1. C₁₄H₁₀Br₂N₂ [P2₁/c, #14]: r²SCAN+rVV10 electric field gradient (EFG) Vzz at nitrogen nuclei -10.3 ×10²¹ V/m², asymmetry parameter of the electric field gradient at N 0.08, modulus of the nitrogen nuclear quadrupole coupling e²Qq/h 5.07 MHz, highest pure quadrupole resonance frequency of nitrogen 3.91 MHz, electric field gradient (EFG) Vzz at bromine nuclei 73.1 ×10²¹ V/m², asymmetry parameter of the electric field gradient at Br 0.09
2. LaNiRhGe₂ [I4̄m2, #119]: r2SCAN meta-GGA electric field gradient (EFG) Vzz at lanthanum nuclei -3.12 ×10²¹ V/m², asymmetry parameter of the electric field gradient at La 0.00, modulus of the lanthanum nuclear quadrupole coupling e²Qq/h 15.6 MHz, highest pure quadrupole resonance frequency of lanthanum 3.33 MHz, electric field gradient (EFG) Vzz at nickel nuclei -4.39 ×10²¹ V/m², asymmetry parameter of the electric field gradient at Ni 0.00
3. Cs₅As₂Br₁₂ [R3̄m, #166]: r²SCAN+rVV10 electric field gradient (EFG) Vzz at arsenic nuclei -0.36 ×10²¹ V/m², asymmetry parameter of the electric field gradient at As 0.00, modulus of the arsenic nuclear quadrupole coupling e²Qq/h 2.72 MHz, highest pure quadrupole resonance frequency of arsenic 1.36 MHz
4. Rh₂PdSn₂ [P4/mbm, #127]: r2SCAN meta-GGA electric field gradient (EFG) Vzz at tin nuclei -10.7 ×10²¹ V/m², asymmetry parameter of the electric field gradient at Sn 0.73
5. C14H13BrN2PdS [P-1]: r²SCAN+rVV10 electric field gradient (EFG) Vzz at sulfur nuclei -21.2 ×10²¹ V/m², asymmetry parameter of the electric field gradient at S 0.69, modulus of the sulfur nuclear quadrupole coupling e²Qq/h 35.6 MHz, highest pure quadrupole resonance frequency of sulfur 19.2 MHz, electric field gradient (EFG) Vzz at bromine nuclei 31.5 ×10²¹ V/m², asymmetry parameter of the electric field gradient at Br 0.35
6. TlPrIn₂I₆ [R3, #146]: r²SCAN+rVV10 electric field gradient (EFG) Vzz at thallium nuclei 5.89 ×10²¹ V/m², asymmetry parameter of the electric field gradient at Tl 0.00
7. Sc₂ZrPt₉ [P4/mmm, #123]: r2SCAN meta-GGA electric field gradient (EFG) Vzz at scandium nuclei 0.10 ×10²¹ V/m², asymmetry parameter of the electric field gradient at Sc 0.00, modulus of the scandium nuclear quadrupole coupling e²Qq/h 0.517 MHz, highest pure quadrupole resonance frequency of scandium 0.111 MHz, electric field gradient (EFG) Vzz at zirconium nuclei -0.35 ×10²¹ V/m², asymmetry parameter of the electric field gradient at Zr 0.00
8. Sr3Pt3In [C2/m]: r2SCAN meta-GGA electric field gradient (EFG) Vzz at indium nuclei 4.27 ×10²¹ V/m², asymmetry parameter of the electric field gradient at In 0.36, modulus of the indium nuclear quadrupole coupling e²Qq/h 79.7 MHz, highest pure quadrupole resonance frequency of indium 13.1 MHz
9. HfPdAg [P4/nmm, #129]: r2SCAN meta-GGA electric field gradient (EFG) Vzz at hafnium nuclei 5.98 ×10²¹ V/m², asymmetry parameter of the electric field gradient at Hf 0.00, modulus of the hafnium nuclear quadrupole coupling e²Qq/h 487 MHz, highest pure quadrupole resonance frequency of hafnium 104 MHz, electric field gradient (EFG) Vzz at palladium nuclei -6.97 ×10²¹ V/m², asymmetry parameter of the electric field gradient at Pd 0.00
10. CuPtWO₆ [Pc, #7]: r²SCAN+U electric field gradient (EFG) Vzz at copper nuclei 22.6 ×10²¹ V/m², asymmetry parameter of the electric field gradient at Cu 0.48, modulus of the copper nuclear quadrupole coupling e²Qq/h 120 MHz, highest pure quadrupole resonance frequency of copper 62.3 MHz, electric field gradient (EFG) Vzz at tungsten nuclei -10.5 ×10²¹ V/m², asymmetry parameter of the electric field gradient at W 0.90
11. NbTcSi [P-62m]: r2SCAN meta-GGA electric field gradient (EFG) Vzz at niobium nuclei 6.67 ×10²¹ V/m², asymmetry parameter of the electric field gradient at Nb 0.27, modulus of the niobium nuclear quadrupole coupling e²Qq/h 51.6 MHz, highest pure quadrupole resonance frequency of niobium 8.55 MHz, electric field gradient (EFG) Vzz at technetium nuclei 7.61 ×10²¹ V/m², asymmetry parameter of the electric field gradient at Tc 0.18
12. La2MgIr3Al4 [P-4m2]: r2SCAN meta-GGA electric field gradient (EFG) Vzz at lanthanum nuclei 6.02 ×10²¹ V/m², asymmetry parameter of the electric field gradient at La 0.24, modulus of the lanthanum nuclear quadrupole coupling e²Qq/h 30.0 MHz, highest pure quadrupole resonance frequency of lanthanum 6.39 MHz, electric field gradient (EFG) Vzz at magnesium nuclei 0.44 ×10²¹ V/m², asymmetry parameter of the electric field gradient at Mg 0.00
13. AcRhSnO₆ [P3̄1c, #163]: r2SCAN meta-GGA electric field gradient (EFG) Vzz at rhodium nuclei -16.5 ×10²¹ V/m², asymmetry parameter of the electric field gradient at Rh 0.00, electric field gradient (EFG) Vzz at actinium nuclei -14.3 ×10²¹ V/m², asymmetry parameter of the electric field gradient at Ac 0.00, electric field gradient (EFG) Vzz at tin nuclei 4.26 ×10²¹ V/m², asymmetry parameter of the electric field gradient at Sn 0.00
14. Ca₃IrAl₃Si₂ [P6̄2m, #189]: r2SCAN meta-GGA electric field gradient (EFG) Vzz at calcium nuclei -0.42 ×10²¹ V/m², asymmetry parameter of the electric field gradient at Ca 0.19, modulus of the calcium nuclear quadrupole coupling e²Qq/h 0.410 MHz, highest pure quadrupole resonance frequency of calcium 0.088 MHz, electric field gradient (EFG) Vzz at aluminum nuclei -1.83 ×10²¹ V/m², asymmetry parameter of the electric field gradient at Al 0.59
15. Y₂ScIr₂ [C2/m, #12]: r2SCAN meta-GGA electric field gradient (EFG) Vzz at scandium nuclei 0.47 ×10²¹ V/m², asymmetry parameter of the electric field gradient at Sc 0.37, modulus of the scandium nuclear quadrupole coupling e²Qq/h 2.48 MHz, highest pure quadrupole resonance frequency of scandium 0.523 MHz
16. LiMnRuO6 [C2]: r2SCAN meta-GGA electric field gradient (EFG) Vzz at lithium nuclei -0.045 ×10²¹ V/m², asymmetry parameter of the electric field gradient at Li 0.92, modulus of the lithium nuclear quadrupole coupling e²Qq/h 0.044 MHz, highest pure quadrupole resonance frequency of lithium 0.025 MHz, electric field gradient (EFG) Vzz at manganese nuclei 0.66 ×10²¹ V/m², asymmetry parameter of the electric field gradient at Mn 0.50
17. Zr3Pd4Ge2Si2 [Immm]: r2SCAN meta-GGA electric field gradient (EFG) Vzz at palladium nuclei -1.81 ×10²¹ V/m², asymmetry parameter of the electric field gradient at Pd 0.87, modulus of the palladium nuclear quadrupole coupling e²Qq/h 28.9 MHz, highest pure quadrupole resonance frequency of palladium 7.82 MHz, electric field gradient (EFG) Vzz at germanium nuclei 8.83 ×10²¹ V/m², asymmetry parameter of the electric field gradient at Ge 0.14
18. RbTlAgCl₆ [C2, #5]: r²SCAN+rVV10 electric field gradient (EFG) Vzz at rubidium nuclei -1.86 ×10²¹ V/m², asymmetry parameter of the electric field gradient at Rb 0.29, modulus of the rubidium nuclear quadrupole coupling e²Qq/h 6.00 MHz, highest pure quadrupole resonance frequency of rubidium 3.04 MHz, electric field gradient (EFG) Vzz at thallium nuclei -13.1 ×10²¹ V/m², asymmetry parameter of the electric field gradient at Tl 0.93
19. U₂Mn₂C₃ [C2/m, #12]: r2SCAN meta-GGA electric field gradient (EFG) Vzz at manganese nuclei -5.62 ×10²¹ V/m², asymmetry parameter of the electric field gradient at Mn 0.46, modulus of the manganese nuclear quadrupole coupling e²Qq/h 44.9 MHz, highest pure quadrupole resonance frequency of manganese 13.0 MHz
20. KSr₂IO₆ [P2₁/c, #14]: r2SCAN meta-GGA electric field gradient (EFG) Vzz at potassium nuclei -1.98 ×10²¹ V/m², asymmetry parameter of the electric field gradient at K 0.39, modulus of the potassium nuclear quadrupole coupling e²Qq/h 2.89 MHz, highest pure quadrupole resonance frequency of potassium 1.48 MHz, electric field gradient (EFG) Vzz at strontium nuclei -5.75 ×10²¹ V/m², asymmetry parameter of the electric field gradient at Sr 0.96
21. SrRu₂Ga₃ [Cmcm, #63]: r2SCAN meta-GGA electric field gradient (EFG) Vzz at strontium nuclei -6.30 ×10²¹ V/m², asymmetry parameter of the electric field gradient at Sr 0.84, modulus of the strontium nuclear quadrupole coupling e²Qq/h 46.5 MHz, highest pure quadrupole resonance frequency of strontium 7.28 MHz, electric field gradient (EFG) Vzz at ruthenium nuclei -10.2 ×10²¹ V/m², asymmetry parameter of the electric field gradient at Ru 0.13
22. BaCaSn₃ [Cmce, #64]: r2SCAN meta-GGA electric field gradient (EFG) Vzz at calcium nuclei 1.22 ×10²¹ V/m², asymmetry parameter of the electric field gradient at Ca 0.69, modulus of the calcium nuclear quadrupole coupling e²Qq/h 1.20 MHz, highest pure quadrupole resonance frequency of calcium 0.245 MHz
23. PbUF7 [P-1]: r²SCAN+rVV10 electric field gradient (EFG) Vzz at lead nuclei -25.0 ×10²¹ V/m², asymmetry parameter of the electric field gradient at Pb 0.59
24. SrRh2Ga2B [P4/mmm]: r2SCAN meta-GGA electric field gradient (EFG) Vzz at strontium nuclei -3.34 ×10²¹ V/m², asymmetry parameter of the electric field gradient at Sr 0.00, modulus of the strontium nuclear quadrupole coupling e²Qq/h 24.6 MHz, highest pure quadrupole resonance frequency of strontium 4.10 MHz, electric field gradient (EFG) Vzz at rhodium nuclei 5.97 ×10²¹ V/m², asymmetry parameter of the electric field gradient at Rh 0.29